Computed values

GeSi₂(112̄0) slab (space group P3m1), d_slab = 5.9 Å, hydrogen termination / DFT-PBE / electron affinity: 3.02 eV
Pb₂SnTiO₆(100) slab (space group I4/m), film thickness 5.7 Å / DFT-PBEsol / electron affinity: 2.18 eV
Mo₂STe₃ (space group Pmc2₁), 2D sheet, 2L / rev-vdW-DF2 (remark: doubtful) / electron affinity: 3.87 eV
cubic cesium hexafluoroaluminate(110) slab (space group Fm3̄m), film thickness 6.5 Å / DFT-r2SCAN / electron affinity: 0.83 eV
Cu2GaAlO4 (space group P-3m1), (10-10) surface, 12.6 Å film / DFT (LDA) / electron affinity: 4.38 eV
MgZnO₂(112̄0) slab (space group P3m1), film thickness 9.8 Å / DFT-PBEsol / electron affinity: 3.66 eV
lead(II) sulfide (PbS), 2D sheet / r²SCAN+rVV10 / electron affinity: 2.53 eV
hexagonal gallium telluride (space group P6₃/mmc), 2D sheet, 1 ML / PBE+D3(BJ) / electron affinity: 3.79 eV
WSTe (space group Cm), 2D sheet, 2L / r²SCAN+rVV10 (remark: doubtful) / electron affinity: 3.33 eV
BiSbTe3 (space group R3m), sheet, 3 layers / PBE+D3(BJ) (remark: doubtful) / electron affinity: 4.35 eV
B1 lithium hydride(110) slab, film thickness 5.6 Å / LAK / electron affinity: 0.96 eV
In₄AlP₃As₂(010) slab (space group Cm), film thickness 4.2 Å / HSE06@PBE / electron affinity: 3.43 eV
SnGeBi₄Te₈ (space group C2/m), 2D sheet, 1 ML / DFT-HSE06 / electron affinity: 4.30 eV
GeAsSe, neutral Se vacancy in a sheet, 24-atom cell / DFT-HSE06 (remark: doubtful) / electron affinity: 4.19 eV
trirutile magnesium tantalate(001) slab, film thickness 13.8 Å / DFT (LDA) / electron affinity: 5.21 eV
InGaMgO₄(112̄0) slab (space group R3m), film thickness 6.7 Å / DFT-PBE / electron affinity: 4.31 eV